DFT results

rVV10 predicts that BeCuAgGeTe₄ (space group #82) (remark: doubtful: it includes the strain energy of another functional's geometry) has an E_f of -0.06 eV per atom.
rev-vdW-DF2 predicts that InSn₂ (space group #58) (remark: doubtful: it includes the strain energy of another functional's geometry) has an E_f of 0.17 eV per atom.
PBEsol predicts that Sb₂SSe₂ (space group #58) has an E_f of -0.22 eV per atom.
PET-OMat-S (machine-learned potential) predicts that MgPb₂Sn₂S₅ (space group #160) has an E_f of -0.64 eV per atom.
r²SCAN gives TiTa₂Nb₃ (space group #123) an E_f of 0.04 eV per atom.
LDA gives In2PAs (space group I-42d) an E_f of -0.22 eV per atom.
r²SCAN+rVV10 gives NiCu₂ (space group #12) an E_f of 0.05 eV per atom.
HSE06 predicts that PdIn₂SnBi (space group #156) has an E_f of -0.16 eV per atom.
PBEsol gives SrCuAgGeS₃Se (space group #1) an E_f of -0.75 eV per atom.
r²SCAN gives ordered In₀.₂₅Ga₀.₅Al₀.₂₅P₀.₇₅Sb₀.₂₅ (space group #8) an E_f of -0.39 eV per atom.
SOGGA gives AgHg₂AlSe₄ (space group #121) an E_f of -0.34 eV per atom.
HSE06 gives ordered In₀.₅Al₀.₅S (space group #140) an E_f of -0.95 eV per atom.